At the r2SCAN level, a neutral Sr vacancy in SrPd2ZnGa (I-4m2) (25-atom cell, from the pure elements) shows a formation energy E_f of 3.54 eV.
At the PBEsol level, a neutral Au self-interstitial (Au_i) in NaAuO2 (sodium gold oxide) (P2_1/m, No. 11) (pure-element reservoirs, 32-atom supercell) shows a formation energy E_f of 2.60 eV.
According to PBEsol, the neutral Ga vacancy (V_Ga) (site 3 of 3) in intermetallic Hf4PtGa3 (Pmm2, No. 25) (pure-element reservoirs, 32-atom supercell) has a formation energy E_f of 2.87 eV.
According to LAK, a neutral O interstitial (O_i) in intermetallic WCr3 (Fm-3m, No. 225) (tungsten-rich, 32 atoms/cell) (remark: doubtful: it includes the strain energy of another functional's geometry) has a formation energy E_f of -0.29 eV.
According to r2SCAN+SOC, neutral Mg on the Se site (Mg_Se) (6-fold site) in Ba3MgY3Se8 (barium magnesium yttrium selenide) (R-3m, No. 166) (pure-element reservoirs, 30-atom supercell) (remark: doubtful: it includes the strain energy of another functional's geometry) has a formation energy E_f of 6.89 eV.
At the vdW-DF-C09 level, a neutral O interstitial (O_i) in intermetallic Mo6PtAl (P-4m2, No. 115) (pure-element reservoirs, 32-atom supercell) (remark: doubtful: it includes the strain energy of another functional's geometry) shows a formation energy E_f of -0.30 eV.
At the r2SCAN level, neutral Cu on the Al site (Cu_Al) (next to 10 Al, 1 Cu and 1 Mo) in intermetallic MoCuAl10 (P-1, No. 2) (pure-element reservoirs, 36-atom supercell) shows a formation energy E_f of -0.40 eV.
According to PBEsol, the neutral Cd vacancy (V_Cd) (next to 4 Se) in ordered CdS0.25Se0.75 (Amm2, No. 38) (pure-element reservoirs, 32-atom supercell) (remark: doubtful) has a formation energy E_f of 3.28 eV.